According to r2SCAN+D3(BJ), trigonal Ag₃Al₂GaS₆ (P31m, #157) (remark: doubtful: it includes the strain energy of another functional's geometry) has a mixing enthalpy with respect to P3m1 AgAlS₂ and P3m1 AgGaS₂ of 1.751 meV atom⁻¹.

At the r2SCAN+D3(BJ) level, CH3Cl (Cmc21) (at 3 GPa) shows a calculated direct band gap of 6.332 eV.

At the DFT-PBEsol level, monoclinic Ag₂Al₂STe₂Se (C2, #5) shows a modulus of rigidity (Hill average) of 16.24 GPa, a Young's modulus (Voigt–Reuss–Hill average) of 42.60 GPa, a maximum zone-centre vibrational frequency of the computational cell of 392.8 cm-1, a mixing enthalpy with respect to C2 Ag₂Al₂STe₃ and C2 Ag₂Al₂SSe₃ of 11.69 meV atom⁻¹, an isotropic Poisson ratio (VRH) of 0.312 and a polycrystalline longitudinal elastic wave velocity v_l of 3.402 km/s.

At the GAM level, monoclinic Pb₃SnTe₄ (C2/m, #12) shows a bulk elastic modulus of 30 GPa.

According to DFT-PBEsol, tetragonal Tl₂MgF₄ (I4/mmm, #139) has a ΔH_f of -2.5 eV per atom.

At the rVV10 level, NbS2IBr (P-1) shows a bulk elastic modulus of 25 GPa.

According to DFT (LDA), L12 PtNi₃ (-2% biaxial strain in the (110) plane) (remark: doubtful) has a V/N of 11 Å³ per atom.

At the DFT-PBEsol level, cubic Mn₄Pt₄BiSb₃ (P4̄3m, #215) shows a ρ of 11.06 g/cm³, an average distance from each atom to its closest neighbor of 2.657 angstrom, a length of lattice vector a of 6.184 angstrom and a ⟨d_NN⟩ (Pt site, 8-fold coordination) of 2.678 angstrom.

According to DFT-r2SCAN, monoclinic CaTaVO₆ (Cm, #8) (remark: doubtful: the cell and its end members may not have kept one structure) has a mixing enthalpy with respect to C2/m CaV₂O₆ and C2/m CaTa₂O₆ of 15.15 meV atom⁻¹.

At the DFT-r2SCAN level, trigonal AuSnSb (P3m1, #156) shows a V/N of 25 Å³ per atom.

At the PET-OMat-S (machine-learned potential) level, tetragonal ZnGa₂SnAs₄ (I4̄2m, #121) (remark: without LO-TO splitting) shows an ω_max(Γ) of 238 cm-1.

According to r2SCAN+rVV10, monoclinic Ge₂TeSe₄S₂ (C2, #5) (-2% uniaxial strain along [010]) has a V/N of 24 Å³ per atom.

According to SG4, tetragonal Al₄N₂PAs (I4̄2m, #121) has a ΔH_f of -0.6 eV per atom.

According to DFT-HSE06, tetragonal Nb₅In (P4/mmm, #123) has a calculated VBM–CBM gap of 0.0 eV.

At the DFT-r2SCAN level, orthorhombic Al₃GaSb₂Bi₂ (Fmm2, #42) shows a softest optical mode frequency at q = 0 (negative if unstable) of 54.06 cm-1.

According to DFT-r2SCAN, tetragonal Cd₂SiS₄ (I4̄2m, #121) has a static dielectric constant κ of 9.